First-principles data

crystal & case & theory & remark & result \\
\hline
reaction Ir(C2H4)2(acac)* + H* → Ir(C2H4)2* + Hacac* on Ir(100) & Hacac: acetylacetone (enol), acac: acetylacetonate & harmonic transition-state theory on r²SCAN+rVV10//rev-vdW-DF2 & the same calculation in rev-vdW-DF2 missed its lab check on barriers; the saddle is only one stage's, and another may be higher; DFT didn't follow the whole path; an earlier saddle may be higher & log10 of the forward rate constant in s⁻¹ at 200 °C, per site at unit coverages 1.8; log10 of the forward rate constant in s⁻¹ at 300 °C, per site at unit coverages 3.7; log10 of the forward rate constant in s⁻¹ at 400 °C, per site at unit coverages 5.1 \\
reaction Sc(MeCp)3* + H* → Sc(MeCp)2* + MeCpH* on Sc/Si-terminated ScSi(010) (axes c < a < b) & MeCpH: 1-methylcyclopentadiene & harmonic transition-state theory on r²SCAN+rVV10//rev-vdW-DF2 & the same calculation in rev-vdW-DF2 missed its lab check on barriers; an adsorbed state has a lower form, perhaps behind a barrier; the saddle is only one stage's, and another may be higher; DFT didn't follow the whole path & log10 of the forward rate constant in s⁻¹ at 200 °C, per site at unit coverages -0.1; log10 of the forward rate constant in s⁻¹ at 300 °C, per site at unit coverages 2.2; log10 of the forward rate constant in s⁻¹ at 400 °C, per site at unit coverages 3.9 \\
the reaction SiHOCH3* → SiOCH3* + H* on Si-terminated ZrSi2(021) (axes c < a < b) & - & harmonic transition-state theory on optB88-vdW//rev-vdW-DF2 & the same calculation in rev-vdW-DF2 missed its lab check on barriers; the barrier may be too low, as DFT didn't follow the whole path & base-10 logarithm of the forward reaction rate constant in s⁻¹ at 200 °C 11.1; base-10 logarithm of the forward reaction rate constant in s⁻¹ at 300 °C 11.6; base-10 logarithm of the forward reaction rate constant in s⁻¹ at 400 °C 12.0; common logarithm of the rate constant of the back reaction in s⁻¹ per site, at 300 °C and unit coverages 5.6 \\
CH$_2$C(O)CHCC* dissociation to CHC(O)CHCC* + H* at the (100) surface of rhodium & - & harmonic transition-state theory on rev-vdW-DF2 & this method missed its lab check on barriers & base-10 logarithm of the forward reaction rate constant in s⁻¹ at 200 °C 5.0; base-10 logarithm of the forward reaction rate constant in s⁻¹ at 300 °C 6.5; base-10 logarithm of the forward reaction rate constant in s⁻¹ at 400 °C 7.6; common logarithm of the rate constant of the back reaction in s⁻¹ per site, at 300 °C and unit coverages 8.6 \\
reaction Ru(chd)(CO)3* → Ru(chd)(CO)2* + CO* on Al-terminated RuAl(100) precovered with 6.2 CH3 per nm² & 1.61 nm² cell, chd: 1,3-cyclohexadiene & harmonic transition-state theory on rev-vdW-DF2 & this method missed its lab check on clean surfaces' barriers; may be too fast, as any rise to the separated fragments isn't counted & base-10 logarithm of the forward reaction rate constant in s⁻¹ at 200 °C -7.3; base-10 logarithm of the forward reaction rate constant in s⁻¹ at 300 °C -4.3; base-10 logarithm of the forward reaction rate constant in s⁻¹ at 400 °C -2.2; log10 of the reactive uptake coefficient at 300 °C, excluding site blocking by the layer -17.4 \\
reaction Al(Me-amd)(CH3)2* → Al(Me-amd)(CH3)* + CH3* on Al/Cu-terminated η2-CuAl(001) (axes b < c < a) & Me-amd: N,N'-dimethylacetamidinate & harmonic transition-state theory on r²SCAN+rVV10//rev-vdW-DF2 & the same calculation in rev-vdW-DF2 missed its lab check on barriers & base-10 logarithm of the forward reaction rate constant in s⁻¹ at 200 °C 9.8; base-10 logarithm of the forward reaction rate constant in s⁻¹ at 300 °C 10.5; base-10 logarithm of the forward reaction rate constant in s⁻¹ at 400 °C 11.0; common logarithm of the rate constant of the back reaction in s⁻¹ per site, at 300 °C and unit coverages 3.2; log₁₀ of the surface reaction probability per collision from the gas phase at 300 °C 0.0 \\
CCHCHCO* dissociation to CCHCHC* + O* at the (111) surface of platinum & - & harmonic transition-state theory on RPBE//rev-vdW-DF2 & - & base-10 logarithm of the forward reaction rate constant in s⁻¹ at 200 °C -16.7; base-10 logarithm of the forward reaction rate constant in s⁻¹ at 300 °C -11.6; base-10 logarithm of the forward reaction rate constant in s⁻¹ at 400 °C -8.1; common logarithm of the rate constant of the back reaction in s⁻¹ per site, at 300 °C and unit coverages 1.5 \\
Co(CH$_2$CHCH$_2$)(CO)$_3$* → Co(CH$_2$CHCH$_2$)(CO)$_2$* + CO* on the (100) face of CoSi, Co/Si-terminated, with 5.1 CH$_3$ nm⁻² preadsorbed & 1.56 nm² of surface per periodic cell & harmonic transition-state theory on optB88-vdW//rev-vdW-DF2 & the same calculation in rev-vdW-DF2 missed its lab check on clean surfaces' barriers; may be too fast, as any rise to the separated fragments isn't counted & base-10 logarithm of the forward reaction rate constant in s⁻¹ at 200 °C 9.3; base-10 logarithm of the forward reaction rate constant in s⁻¹ at 300 °C 10.0; base-10 logarithm of the forward reaction rate constant in s⁻¹ at 400 °C 10.5; log10 of the reactive uptake coefficient at 300 °C, excluding site blocking by the layer 0.0 \\
Al(CH$_3$)$_2$Cl(ads) → Al(CH$_3$)Cl(ads) + CH$_3$(ads) on θ-CuAl$_2$(001) (Al-terminated, I precoverage 6.8 nm⁻²) & 1.46 nm² of surface per periodic cell & harmonic transition-state theory on rev-vdW-DF2 & this method missed its lab check on clean surfaces' barriers; the saddle has no imaginary mode on a rigid slab; the surface itself rearranges; the layer rearranges into a higher form than its reference, and a lower one may exist; may be too fast, as any rise to the separated fragments isn't counted & base-10 logarithm of the forward reaction rate constant in s⁻¹ at 200 °C -3.8; base-10 logarithm of the forward reaction rate constant in s⁻¹ at 300 °C -1.3; base-10 logarithm of the forward reaction rate constant in s⁻¹ at 400 °C 0.5; log10 of the reactive uptake coefficient at 300 °C, excluding site blocking by the layer -13.5 \\
the reaction Mo(NH3)(CO)4* → Mo(NH2)(CO)4* + H* on Mo/N-terminated β-Mo2N(001) & - & harmonic transition-state theory on optB88-vdW//rev-vdW-DF2 & the same calculation in rev-vdW-DF2 missed its lab check on barriers & base-10 logarithm of the forward reaction rate constant in s⁻¹ at 200 °C 2.0; base-10 logarithm of the forward reaction rate constant in s⁻¹ at 300 °C 3.8; base-10 logarithm of the forward reaction rate constant in s⁻¹ at 400 °C 5.1 \\
the reaction dmap* + HI* → Hdmap* + I* on Cu(111) & Hdmap: 1-dimethylamino-2-propanol, dmap: 1-dimethylamino-2-propoxide & harmonic transition-state theory on r²SCAN+rVV10//rev-vdW-DF2 & the same calculation in rev-vdW-DF2 missed its lab check on barriers; a lower path, on which other bonds change too, may exist & log10 of the forward rate constant in s⁻¹ at 200 °C, per site at unit coverages 7.4; log10 of the forward rate constant in s⁻¹ at 300 °C, per site at unit coverages 8.3; log10 of the forward rate constant in s⁻¹ at 400 °C, per site at unit coverages 8.8; common logarithm of the rate constant of the back reaction in s⁻¹ per site, at 300 °C and unit coverages -2.0 \\
fragmentation of adsorbed Al(CH$_2$CHCH$_2$)Cl into AlCl and CH$_2$CHCH$_2$ adspecies on Al-terminated NiAl(100) & - & harmonic transition-state theory on rev-vdW-DF2 & this method missed its lab check on barriers; the saddle has no imaginary mode on a rigid slab; the barrier may be too low, as DFT didn't follow the whole path & base-10 logarithm of the forward reaction rate constant in s⁻¹ at 200 °C 10.2; base-10 logarithm of the forward reaction rate constant in s⁻¹ at 300 °C 10.6; base-10 logarithm of the forward reaction rate constant in s⁻¹ at 400 °C 10.8; common logarithm of the rate constant of the back reaction in s⁻¹ per site, at 300 °C and unit coverages 3.8 \\